Computed values

RPBE predicts that the Ni adatom on Ni/Si-terminated δ-Ni2Si(011) (ideal cut, lowest-energy termination) (remark: not checked against measurements; may depend on the cell's size; may not be converged with the cell's size; this ideal face wouldn't be stable in equilibrium) has an effective formation energy (against the bulk, stoichiometric crystal at 300 °C) of -0.94 eV. RPBE predicts that the empty Pt site on the Si-terminated I4/mmm Pt2Si(110) surface (lowest-energy termination, no surface reconstruction) (remark: not checked against measurements) has an effective formation energy (against the bulk, stoichiometric crystal at 300 °C) of 0.48 eV. r2SCAN gives the WSi2(103) surface Si vacancy (C11b, Si/W-terminated) (ideal bulk-truncated surface) (remark: not checked against measurements; this ideal face wouldn't be stable in equilibrium; may not be converged with the cell's size) an effective formation energy (against the bulk, stoichiometric crystal at 300 °C) of 1.34 eV.